DFT results

formula & space group & case & method & result & lab value \\
\hline
AuAgTe & Cmcm, orthorhombic & - & HSE06 & formation energy -0.1 eV per atom & - \\
SrO2 & C2/c, monoclinic & - & r2SCAN & density 4.54 g/cm³ & SrO2 (tetragonal, I4/mmm): density 4.78 g/cm³ (298 K) \\
B2 MgAu & Pm-3m & - & linear response in PBEsol & electron-phonon coupling λ 0.37 & - \\
SnNa2O2 & Pbca, orthorhombic & - & HSE06 & theoretical least direct gap 2.99 eV & - \\
Ni2RaGe & P63/mmc, hexagonal & - & r2SCAN & volume 21 Å³ per atom & - \\
TaSrKO4 & I4mm, tetragonal & - & r2SCAN & formation energy -3.0 eV per atom & - \\
ZrV2O7 & R-3m & - & HSE06 & static dielectric constant 15 & ZrV2O7 (Pa-3): static permittivity 15.8 (298 K, above 10 MHz, ceramic with some porosity) \\
GaMg2CaN3 & R3m, rhombohedral & - & r2SCAN & electronic permittivity 5.63; lowest optical vibration at Γ 110 cm⁻¹; highest vibration at Γ, with the longitudinal shift 708 cm⁻¹; mean frequency of the polar vibrations 312 cm⁻¹ & - \\
PtBaSb & P-6m2, hexagonal & - & linear response in r2SCAN & electron-phonon coupling λ in r2SCAN 0.67 & - \\
NaSnN & P63mc & - & DD-r2SCANH with spin-orbit coupling & excess of the least direct gap over the band gap by DD-r2SCANH 0.40 eV & - \\
BiK & Pmma, orthorhombic & wavelength: 1550, thickness: 10 & r2SCAN & least plasma energy over polarisations 1.90 eV; ratio of the second-greatest to the greatest of the three principal plasma energies 0.50; width of the clear window above the lowest plasmon 0.00 eV; reflectance at 1550 nm 33 %; plasmonic quality −ε1/ε2 at 1550 nm 0.00; lightness L* 77 & - \\
SnNb2Sb3 & Cm, monoclinic & - & r2SCAN+rVV10 & density 8.17 g/cm³; energy above competing phases 27 meV/atom; cohesive energy 4.50 eV/atom; states at Fermi level 0.40 per eV per atom & - \\
Sc3RhO6 & C2/m & - & r2SCAN+rVV10 & density 4.75 g/cm³; cohesive energy 6.54 eV/atom & - \\
BeCN2 & Pc, monoclinic & - & r2SCAN & hole mass in the heaviest direction 5.65 mₑ; density-of-states mass of the holes 1.43 mₑ; holes' distance to the next band at their edge 0.96 eV; holes' least distance to the next band, among the states near their edge 0.90 eV & - \\
PbTlTeBr & Cmcm, orthorhombic & - & r2SCAN+rVV10 & formation energy -0.7 eV per atom & - \\
Bi2Sc3RbTe2 & R-3m, rhombohedral & - & PBEsol & volume 30 Å³ per atom & - \\
PtCd2Te2Br4 & P-3m1, trigonal & - & vdW-DF3-opt2 & theoretical band gap 0.6 eV & - \\
RhZn3CuO5 & P3m1, trigonal & - & r2SCAN & density 6.23 g/cm³; energy above competing phases 11 meV/atom; cohesive energy 4.09 eV/atom & - \\
ordered In0.5Ga0.5F2 & Cmcm, orthorhombic & - & r2SCAN & net magnetic moment 0.0 μB per atom & - \\
In2TeSe2 & R-3m & - & r2SCAN+rVV10 & density 6.31 g/cm³; energy above competing phases 46 meV/atom; cohesive energy 3.18 eV/atom; states at Fermi level 0.17 per eV per atom & - \\
LuOBr & P4/nmm & temperature: 300 & Boltzmann equation in r2SCAN+rVV10 & mean lattice thermal conductivity at 300 K by the Boltzmann equation in r2SCAN 5.42 W/(m K); lattice thermal conductivity in its worst direction at 300 K by the Boltzmann equation in r2SCAN 0.75 W/(m K); ratio of the lattice thermal conductivity in r2SCAN with dispersion forces at 300 K in the best direction to that in the worst 10.4; mean width of the phonons, as a share of their frequency, in r2SCAN with dispersion forces at 300 K 1.9 %; share of the lattice thermal conductivity that is tunnelling between modes at 300 K by the Boltzmann equation in r2SCAN 2 % & - \\
BiSn2PtBa & I4mm, tetragonal & - & LDA & net magnetic moment 0.0 μB per atom & - \\
PbICl & P4/nmm & - & r2SCAN+rVV10 & density 6.74 g/cm³; energy above competing phases 15 meV/atom; cohesive energy 3.05 eV/atom & - \\
Eu3Nd3B5O15 & P63mc, hexagonal & - & a learned potential, quasi-harmonic to first order, on a structure that the potential relaxed and DFT didn't & mean linear thermal expansion at 300 K by a learned potential 10.1 10⁻⁶/K; mean Grüneisen parameter at 300 K by a learned potential 1.35; thermal pressure coefficient at 300 K by a learned potential 3.02 MPa/K; thermal expansion along a at 300 K by a learned potential 4.4 10⁻⁶/K; thermal expansion along b at 300 K by a learned potential 4.4 10⁻⁶/K; thermal expansion along c at 300 K by a learned potential 21.6 10⁻⁶/K & - \\